Calculated properties

When RuCl2(CO) on N/Ru(0001) at an N precoverage of 5.9 atoms/nm² (1.02 nm² cell) is calculated with optB88-vdW//rev-vdW-DF2 (remark: the same calculation in rev-vdW-DF2 missed its lab check on clean surfaces; the layer rearranges into a higher form than its reference, and a lower one may exist), the energy of formation from Ru(s), CH4(g), H2O(g), HCl(g) and H2(g) is 0.22 eV.

When interstitial Cl in amorphous In-Ga-Zn oxide (In:Ga:Zn = 2:1:2) (at a site where it rests at charge -1 as a chloride ion, with Cl bonded to Zn at 2.45 Å, In at 2.58 Å, Zn at 2.63 Å, In at 2.76 Å, Fermi level at the conduction band minimum, against ½Cl2) is calculated with HSE06 (relaxed in HSE06) (remark: a learned potential made the glass; not checked against measurements; one site in one model), the E_form, charge state -1 is -0.44 eV.

We ran rev-vdW-DF2 on O adatom on Mo(110) precovered with 9.1 O atoms per nm² (1.75 nm² cell) (remark: this method missed its lab check on clean surfaces) and found that its formation energy (reference species: H2O(g), H2(g)) is -1.32 eV.

When surface-bound OSiO on IrSi (011) in the b < a < c axis setting, Si-terminated is calculated with rev-vdW-DF2 (remark: this method missed its lab check), the formation energy E_f with respect to gaseous H2O, SiH4 and H2 is -2.97 eV.

When Ti(CH3)2Cp adsorbed on Al-terminated Al3Ti(110) is calculated with rev-vdW-DF2 (remark: this method missed its lab check), the formation energy with Ti(s), CH4(g) and H2(g) as reference states is 5.21 eV.

When Cp adsorbed on Co/Si-terminated CoSi2(110) is calculated with RPBE//rev-vdW-DF2 (remark: the same calculation in rev-vdW-DF2 missed its lab check), the formation energy (reference species: CH4(g), H2(g)) is 6.56 eV.

We ran r²SCAN+rVV10//rev-vdW-DF2 on Ir(CH3CH(CH2)CH3)(CO)3 on Al/Ir-terminated IrAl(110) (remark: the same calculation in rev-vdW-DF2 missed its lab check) and found that its formation energy w.r.t. Ir(s) + CH4(g) + H2O(g) + H2(g) is 6.57 eV.

We ran optB88-vdW//rev-vdW-DF2 on Mo(NH2)(PF3)2 adsorbed on the Mo/N-terminated (001) surface of β-Mo2N (remark: the same calculation in rev-vdW-DF2 missed its lab check; some starts fell apart, so it may be short-lived) and found that its energy of formation from Mo(s), HF(g), PH3(g), NH3(g) and H2(g) is -6.16 eV.